At the r2SCAN level, a (10-10) slab of β-Pd2As (t_film = 5.8 Å) shows a mean density of states in a window of roughly ±0.2 eV centred on E_F of 0.326 states/eV per atom.